formula & case & method & remark & A_iso(¹³C) [MHz] & dipolar ¹³C hyperfine coupling constant T (A∥ = a_iso + 2T) [MHz] & atomic spin population (Voronoi partitioning) [electrons] & PAW-sphere s spin population of the atom [electrons] & integrated p spin density inside the atomic PAW sphere [electrons] \\
\hline
4H-SiC & Pt dopant on a Si site (Pt_Si), 4H polytype, charge 0, spin 1, on the hexagonal site of Si, about Cs symmetry, nucleus: C with 4 Si at 1.88 to 1.89 Å, 4.75 Å from the atom with the most spin, mean of 2 alike & HSE06 & the ground state is unsure & 6.54 & 1.07 & 0.019 & 0.002 & 0.011 \\